DFT results

At the HSE06 hybrid DFT level, C on O's site next to Sr on Hf's site in monoclinic HfO2 (P21/c) (charge -1, spin 1/2, on the O site with 3 Hf at a mean 2.08 Å, about C1 symmetry, nucleus: Hf with 6 O at 2.02 to 2.29 Å and 1 C at 2.25 Å, 2.25 Å from the atom with the most spin) (remark: the isotropic part lacks core polarization) shows a Hf-177 isotropic HFCC of -23.2 MHz and a dipolar ¹⁷⁷Hf hyperfine coupling constant T (A∥ = a_iso + 2T) of 1.07 MHz.